Relaxed structures from a DFT study of an O vacancy holding one H in amorphous In2O3 (in cells of 150 atoms)

They can include metastable forms and reference structures, such as a clean host or a free molecule. Learned potentials proposed many of the starting structures, and made any amorphous part.

A periodic cell (HIn60O89, charge +1), relaxed in r2SCAN:
150
Lattice="12.4862 0 0 0 12.4862 0 0 0 12.4862" pbc="T T T"
In 11.405 6.603 0.009
O 0.473 0.732 0.349
O 8.154 3.726 0.282
O 3.812 3.112 0.506
In 5.955 3.55 0.478
In 2.591 1.35 0.623
In 12.232 2.838 0.555
O 4.486 8.202 0.626
In 2.358 7.862 0.777
In 8.072 9.01 0.836
O 2.346 10.376 0.767
O 4.506 0.131 0.854
In 4.517 10.414 0.93
O 8.565 0.809 1.105
O 12.34 5.043 1.068
In 8.231 5.758 1.104
O 11.701 10.643 1.222
O 6.618 10.674 1.188
In 10.059 11.86 1.249
In 2.438 4.67 1.404
O 9.599 7.508 1.429
O 0.327 8.032 1.352
In 6.47 0.51 1.541
O 6.146 5.243 1.805
O 1.447 2.899 1.867
In 0.879 11.659 1.903
In 8.918 2.742 2.005
In 5.168 7.006 2.231
O 6.583 2.524 2.288
O 2.923 6.529 2.34
O 11.058 2.736 2.352
O 8.951 10.34 2.357
O 2.373 0.456 2.596
O 9.341 4.891 2.681
O 6.982 8.14 2.777
In 11.77 4.674 3.037
O 10.87 0.076 3.138
O 4.471 10.191 3.062
O 3.561 4.066 3.212
In 9.988 7.398 3.433
In 6.853 10.321 3.38
In 0.439 8.501 3.457
O 6.133 12.379 3.556
In 5.487 3.61 3.725
O 0.881 10.58 3.683
In 2.039 2.479 3.849
In 3.96 12.153 3.787
O 11.893 6.599 3.899
O 8.897 2.244 4.126
In 10.126 10.914 4.113
O 1.102 4.426 4.293
O 4.723 7.069 4.307
O 10.984 9.03 4.3
In 11.033 1.834 4.407
In 2.912 5.771 4.455
O 6.749 5.022 4.632
O 2.094 8.021 4.64
O 3.616 1.458 4.742
In 8.815 4.423 4.717
In 6.805 7.289 4.833
In 3.984 9.056 4.8
O 8.845 6.62 4.92
In 7.494 0.879 4.998
O 0.563 1.353 4.958
O 10.924 4.053 4.951
O 8.253 11.36 4.97
O 6.2 9.372 5.202
O 6.168 2.406 5.303
O 3.29 11.027 5.534
In 0.971 11.563 5.495
O 4.195 4.255 5.865
In 12.347 5.336 5.975
O 11.096 11.305 5.963
O 1.957 6.02 6.378
In 4.494 1.972 6.546
O 8.949 8.829 6.503
In 11.02 9.106 6.521
O 0.612 9.734 6.647
O 10.907 1.793 6.708
In 6.22 4.62 6.678
H 6.451 12.1 6.668
In 7.457 10.239 6.751
O 8.499 4.536 6.851
O 6.743 6.818 6.91
O 11.237 6.921 6.935
In 1.802 8.046 6.856
O 3.818 8.605 6.948
O 8.399 1.24 6.958
In 0.495 1.959 7.137
In 8.96 6.738 7.101
O 1.149 12.444 7.372
In 10.043 12.414 7.362
O 2.678 2.419 7.513
O 0.454 4.027 7.507
In 4.053 10.776 7.536
In 2.904 4.545 7.552
O 6.105 2.729 7.894
In 9.445 2.955 7.853
O 4.532 0.313 8.052
In 5.202 7.52 8.237
O 5.865 9.861 8.19
O 4.926 5.282 8.305
In 6.893 0.726 8.351
O 8.539 11.22 8.357
In 0.403 10.801 8.598
O 0.977 7.822 8.71
O 11.161 9.488 8.656
O 9.425 7.222 9.029
O 2.546 10.864 8.965
In 2.661 0.971 9.084
O 11.122 12.116 9.106
O 10.636 3.922 9.245
In 11.472 7.407 9.256
O 0.624 1.744 9.402
O 2.246 4.824 9.485
O 8.391 2.056 9.641
In 5.944 3.87 9.628
In 0.213 3.933 9.725
O 7.727 4.87 9.932
O 3.85 7.525 9.873
O 6.441 7.851 9.956
In 9.813 10.445 9.967
O 4.345 2.387 10.129
In 1.93 6.811 10.249
In 6.477 10.036 10.206
O 6.754 12.226 10.223
O 12.382 5.975 10.585
In 8.2 6.866 10.583
O 0.431 11.066 10.773
In 11.939 0.584 10.853
In 9.336 3.841 10.893
In 2.566 10.584 11.028
O 2.862 0.318 11.121
In 3.206 3.918 11.099
In 4.973 0.488 11.168
O 8.291 9.582 11.2
O 11.005 8.338 11.263
O 4.717 10.61 11.252
In 8.388 0.884 11.361
O 5.229 4.844 11.38
In 5.104 6.97 11.433
O 1.694 8.605 11.406
O 1.212 3.325 11.578
O 9.974 11.953 11.565
O 10.676 2.26 11.69
O 9.605 5.756 11.833
O 6.48 1.634 12.086
O 2.767 5.952 12.158
In 12.399 9.524 12.161
O 7.136 7.213 12.465

A periodic cell (HIn60O89, charge +1), relaxed in HSE06:
150
Lattice="12.4862 0 0 0 12.4862 0 0 0 12.4862" pbc="T T T"
O 0.534 0.751 0.34
O 8.164 3.712 0.29
O 3.822 3.118 0.508
In 5.966 3.561 0.48
In 2.621 1.351 0.623
In 12.263 2.85 0.555
O 4.477 8.183 0.627
O 2.372 10.4 0.728
O 4.523 0.129 0.827
In 2.359 7.822 0.772
In 8.066 9.016 0.826
In 4.518 10.411 0.925
O 8.549 0.814 1.106
O 12.289 5.04 1.065
In 8.236 5.76 1.092
O 6.606 10.661 1.197
O 11.726 10.709 1.183
In 10.047 11.865 1.266
In 2.499 4.653 1.445
O 9.558 7.508 1.444
O 0.372 8.08 1.387
In 6.459 0.53 1.55
O 6.166 5.281 1.753
O 1.469 2.914 1.87
In 0.941 11.64 1.868
In 8.935 2.743 2.006
In 5.173 7.008 2.237
O 6.55 2.537 2.289
O 2.948 6.513 2.346
O 11.073 2.738 2.353
O 8.943 10.342 2.35
O 2.404 0.451 2.585
O 9.328 4.877 2.672
O 6.952 8.151 2.781
In 11.767 4.684 3.036
O 4.458 10.205 3.067
O 10.766 0.09 3.174
O 3.578 4.06 3.246
In 9.992 7.407 3.429
In 6.826 10.319 3.372
In 0.438 8.517 3.478
O 6.131 12.383 3.55
O 0.865 10.604 3.673
In 5.48 3.569 3.772
In 3.959 12.155 3.815
In 2.03 2.479 3.855
O 11.884 6.612 3.875
O 8.885 2.266 4.121
In 10.085 10.908 4.131
O 1.102 4.44 4.28
O 4.721 7.075 4.305
O 10.968 9.04 4.299
In 11.027 1.85 4.402
In 2.915 5.78 4.455
O 6.746 4.998 4.634
O 2.099 8.039 4.642
In 8.814 4.439 4.703
O 3.603 1.46 4.755
In 6.791 7.285 4.832
In 3.993 9.059 4.811
O 0.552 1.371 4.946
O 10.919 4.07 4.941
O 8.824 6.636 4.898
In 7.51 0.883 5
O 8.217 11.359 4.989
O 6.21 9.372 5.202
O 6.155 2.364 5.33
O 3.302 11.013 5.546
In 0.934 11.532 5.499
O 4.222 4.253 5.879
In 12.35 5.329 5.978
O 11.069 11.285 5.969
O 1.961 6.021 6.362
O 8.949 8.829 6.538
In 11.011 9.096 6.534
In 4.488 1.943 6.566
O 0.583 9.701 6.639
O 10.928 1.795 6.704
In 6.23 4.611 6.681
H 6.418 12.187 6.739
O 8.504 4.53 6.84
In 7.455 10.233 6.758
O 8.439 1.26 6.946
O 6.745 6.81 6.903
O 11.215 6.911 6.904
In 1.817 8.053 6.863
O 3.833 8.578 6.944
In 0.513 1.938 7.129
In 8.963 6.737 7.082
O 1.118 12.41 7.349
In 10.068 12.429 7.363
O 2.675 2.464 7.489
O 0.433 4.01 7.496
In 2.921 4.572 7.541
In 4.006 10.789 7.565
In 9.476 2.965 7.839
O 6.09 2.716 7.925
O 4.411 0.322 8.093
In 5.203 7.516 8.234
O 5.855 9.9 8.179
O 4.94 5.287 8.293
O 8.549 11.242 8.335
In 6.955 0.75 8.352
In 0.4 10.803 8.603
O 0.957 7.722 8.673
O 11.158 9.49 8.686
O 2.493 10.583 8.937
O 9.438 7.158 9.022
O 11.124 12.127 9.116
In 2.711 1.182 9.168
O 10.635 3.898 9.257
In 11.465 7.407 9.264
O 0.64 1.746 9.39
O 2.254 4.826 9.47
O 8.437 2.02 9.642
In 5.908 3.892 9.629
In 0.215 3.939 9.705
O 3.87 7.469 9.888
O 6.46 7.859 9.928
O 7.712 4.824 9.957
In 9.803 10.5 9.955
O 4.308 2.433 10.157
In 1.93 6.813 10.242
In 6.48 10.044 10.188
O 6.746 12.24 10.202
O 12.382 5.96 10.566
In 8.192 6.815 10.553
O 0.434 11.067 10.78
In 11.957 0.587 10.865
In 9.344 3.812 10.898
In 2.571 10.573 10.997
O 2.894 0.3 11.089
In 3.187 3.979 11.13
In 4.987 0.467 11.167
O 8.289 9.644 11.19
O 4.727 10.594 11.246
O 11.047 8.3 11.295
In 8.369 0.874 11.368
O 5.221 4.864 11.389
In 5.146 6.992 11.434
O 1.699 8.587 11.417
O 1.213 3.321 11.549
O 9.965 11.977 11.576
O 10.725 2.269 11.695
O 9.592 5.737 11.823
O 6.471 1.64 12.076
O 2.713 5.922 12.183
In 12.413 9.518 12.173
O 7.162 7.23 12.426
In 11.404 6.561 12.454

A periodic cell (HIn60O89, charge +1), relaxed in r2SCAN:
150
Lattice="12.4862 0 0 0 12.4862 0 0 0 12.4862" pbc="T T T"
In 11.459 6.625 0.054
O 0.389 0.767 0.321
O 8.162 3.683 0.287
In 12.218 2.849 0.573
O 3.798 3.111 0.552
In 5.934 3.569 0.562
O 4.571 8.17 0.596
In 2.551 1.337 0.738
In 2.408 7.971 0.694
O 2.46 10.228 0.688
In 8.001 8.959 0.878
In 4.564 10.372 0.923
O 4.484 0.104 1.074
O 8.528 0.772 1.132
O 12.377 5.038 1.104
In 8.242 5.731 1.123
O 11.645 10.573 1.079
In 9.91 11.682 1.121
O 6.639 10.662 1.237
O 0.342 8.017 1.251
In 2.328 4.75 1.374
O 9.533 7.505 1.502
In 6.467 0.532 1.64
O 6.177 5.284 1.776
O 1.463 2.912 1.873
In 8.964 2.692 2.014
In 0.441 11.907 2.033
In 5.128 6.975 2.244
O 2.879 6.626 2.279
O 6.577 2.543 2.374
O 11.102 2.737 2.397
O 8.926 10.292 2.441
O 2.187 0.423 2.642
O 9.312 4.788 2.682
O 10.94 0.042 2.782
O 6.947 8.125 2.829
In 11.645 4.734 3.053
O 4.481 10.19 3.077
O 3.534 4.234 3.221
In 0.346 8.536 3.352
In 6.816 10.294 3.444
In 9.862 7.538 3.52
O 0.783 10.575 3.604
In 3.909 12.187 3.649
O 6.151 12.359 3.633
In 5.363 3.478 3.835
O 11.776 6.707 3.795
In 2.092 2.639 3.858
O 8.979 2.137 4.133
In 10.125 11.033 4.083
O 1.041 4.57 4.242
O 4.654 7.098 4.319
In 11.118 1.766 4.43
In 2.782 5.93 4.37
O 10.916 9.137 4.401
O 3.864 1.636 4.461
O 6.667 4.98 4.634
O 1.994 8.074 4.602
In 8.752 4.341 4.708
In 3.924 9.091 4.785
O 8.797 6.517 4.917
In 6.752 7.227 4.861
In 7.535 0.845 5.021
O 0.707 1.577 4.995
O 10.898 4.059 4.981
O 8.211 11.296 5.06
O 6.156 9.349 5.261
O 11.256 12.236 5.339
O 6.335 2.438 5.403
In 0.934 11.573 5.411
O 3.187 11.13 5.454
O 4.195 4.021 5.929
In 12.364 5.27 6.001
O 2.016 6.02 6.37
In 4.574 1.871 6.489
O 8.853 8.6 6.505
In 10.91 8.961 6.597
O 0.444 9.767 6.617
In 6.191 4.544 6.692
In 1.698 8.057 6.787
In 7.484 10.08 6.814
H 10.085 10.689 6.792
O 10.938 1.934 6.864
O 8.46 4.446 6.862
O 6.687 6.745 6.922
O 11.243 6.832 6.942
O 3.696 8.687 6.92
O 8.44 1.055 6.995
In 8.909 6.572 7.141
O 5.375 0.036 7.231
In 0.547 1.935 7.154
In 10.238 12.434 7.206
O 0.896 12.373 7.31
In 4.092 10.829 7.422
O 0.615 3.999 7.514
In 2.906 4.451 7.539
O 2.774 2.162 7.571
In 9.457 2.946 7.927
O 6.117 2.697 7.998
O 5.779 9.77 8.143
In 5.18 7.546 8.216
O 4.895 5.254 8.3
In 7 0.756 8.466
In 0.338 10.805 8.584
O 8.187 10.993 8.599
O 0.981 7.806 8.672
O 11.159 9.426 8.735
O 9.458 7.163 9.019
O 2.753 11.324 8.961
O 11.011 12.088 9.104
O 10.662 4.004 9.265
In 11.49 7.364 9.305
In 2.559 1.051 9.354
O 0.551 1.735 9.437
O 2.286 4.76 9.489
In 5.972 3.917 9.641
O 8.415 2.103 9.675
In 0.226 3.943 9.755
O 3.881 7.52 9.863
O 6.478 7.88 9.927
O 7.748 4.937 9.959
In 9.762 10.432 9.953
O 4.271 2.266 10.144
In 6.577 10.111 10.098
In 1.973 6.78 10.2
O 6.728 12.33 10.332
O 12.439 5.966 10.608
In 8.256 6.957 10.616
O 0.497 11.104 10.684
In 11.835 0.58 10.862
In 9.356 3.913 10.917
In 2.639 10.595 10.998
In 3.224 3.903 11.144
O 4.788 10.658 11.236
O 2.843 0.305 11.337
In 4.954 0.477 11.315
O 11.022 8.3 11.274
O 1.719 8.625 11.262
O 8.309 9.538 11.262
In 8.349 0.994 11.439
O 5.227 4.809 11.382
In 5.172 6.968 11.405
O 9.9 11.987 11.511
O 1.21 3.327 11.593
O 10.628 2.289 11.711
O 9.646 5.783 11.89
O 2.768 5.968 12.129
In 12.46 9.525 12.063
O 6.419 1.664 12.192
O 7.153 7.178 12.454

A periodic cell (HIn60O89, charge +1), relaxed in HSE06:
150
Lattice="12.4862 0 0 0 12.4862 0 0 0 12.4862" pbc="T T T"
In 11.509 6.579 0.014
O 0.41 0.783 0.326
O 8.172 3.676 0.309
In 12.246 2.855 0.588
O 3.797 3.123 0.56
In 5.937 3.584 0.572
O 4.584 8.146 0.582
In 2.566 1.332 0.749
In 2.424 7.959 0.661
O 2.504 10.191 0.655
In 7.99 8.96 0.857
In 4.573 10.367 0.918
O 11.658 10.617 1.026
O 4.504 0.098 1.053
O 8.507 0.776 1.134
O 12.383 5.029 1.113
In 8.256 5.734 1.118
In 9.896 11.682 1.108
O 0.372 8.03 1.237
O 6.628 10.625 1.246
In 2.354 4.743 1.385
O 9.468 7.52 1.524
In 6.453 0.563 1.656
O 6.192 5.318 1.739
O 1.489 2.915 1.887
In 8.987 2.69 2.012
In 0.409 11.936 2.041
In 5.13 6.979 2.241
O 2.892 6.62 2.261
O 6.53 2.56 2.382
O 11.114 2.75 2.408
O 8.925 10.305 2.426
O 2.192 0.388 2.62
O 9.305 4.78 2.685
O 10.919 0.04 2.76
O 6.913 8.129 2.844
In 11.63 4.757 3.053
O 4.464 10.205 3.088
O 3.531 4.244 3.267
In 0.336 8.541 3.33
In 6.801 10.291 3.434
In 9.842 7.569 3.518
O 0.738 10.58 3.599
O 6.151 12.356 3.626
O 11.745 6.744 3.719
In 3.894 12.184 3.67
In 2.084 2.67 3.876
In 5.346 3.453 3.875
O 8.977 2.148 4.127
In 10.112 11.044 4.072
O 1.022 4.612 4.236
In 2.752 5.968 4.347
O 4.636 7.108 4.31
In 11.115 1.795 4.436
O 10.893 9.154 4.413
O 3.832 1.627 4.476
O 1.979 8.09 4.599
In 8.752 4.363 4.703
O 6.66 4.956 4.652
In 3.924 9.096 4.791
O 8.77 6.546 4.905
In 6.723 7.216 4.856
In 7.55 0.842 5.017
O 0.688 1.642 4.996
O 10.891 4.09 4.977
O 8.207 11.296 5.057
O 6.163 9.349 5.259
O 11.243 12.26 5.307
O 6.321 2.393 5.413
In 0.906 11.515 5.42
O 3.172 11.119 5.466
O 4.219 3.975 5.974
In 12.371 5.251 6.019
O 2.036 6.012 6.358
In 4.569 1.854 6.507
O 8.87 8.613 6.57
In 10.916 8.96 6.606
O 0.442 9.745 6.65
In 6.205 4.528 6.706
In 1.707 8.044 6.789
In 7.481 10.076 6.807
H 10.106 10.712 6.815
O 10.943 1.953 6.87
O 8.473 4.447 6.859
O 6.687 6.744 6.912
O 11.246 6.833 6.896
O 3.692 8.689 6.919
O 8.451 1.05 6.994
In 8.917 6.579 7.12
In 0.556 1.927 7.154
In 10.263 12.46 7.189
O 5.358 0.036 7.26
O 0.831 12.357 7.28
In 4.087 10.829 7.437
O 0.631 3.988 7.513
In 2.916 4.447 7.54
O 2.77 2.14 7.585
In 9.459 2.95 7.94
O 6.135 2.696 8.018
O 5.773 9.764 8.141
In 5.198 7.545 8.219
O 4.918 5.25 8.296
In 7.011 0.756 8.457
In 0.304 10.83 8.597
O 8.154 11.002 8.589
O 0.974 7.741 8.651
O 11.144 9.434 8.764
O 9.491 7.065 9.018
O 2.749 11.351 8.959
O 10.999 12.109 9.107
O 10.674 3.961 9.286
In 11.496 7.373 9.319
In 2.566 1.068 9.381
O 0.559 1.719 9.438
O 2.301 4.751 9.483
In 5.953 3.917 9.649
O 8.448 2.074 9.681
In 0.237 3.931 9.753
O 3.906 7.482 9.863
O 6.51 7.872 9.913
In 9.733 10.491 9.929
O 7.747 4.882 9.999
In 6.576 10.115 10.09
O 4.264 2.278 10.162
In 1.987 6.771 10.189
O 6.714 12.348 10.322
O 12.455 5.948 10.585
In 8.264 6.89 10.591
O 0.498 11.105 10.681
In 11.833 0.595 10.878
In 9.377 3.884 10.939
In 2.643 10.605 10.992
In 3.219 3.911 11.155
O 1.726 8.626 11.233
O 4.794 10.658 11.224
O 2.857 0.308 11.346
In 4.957 0.479 11.321
O 11.063 8.254 11.294
O 8.307 9.609 11.259
In 8.308 0.982 11.439
O 5.219 4.815 11.385
In 5.21 6.97 11.396
O 9.889 12.024 11.51
O 1.215 3.323 11.583
O 10.675 2.309 11.735
O 9.667 5.76 11.901
O 2.73 5.953 12.132
In 12.47 9.513 12.057
O 6.408 1.678 12.196
O 7.187 7.18 12.415
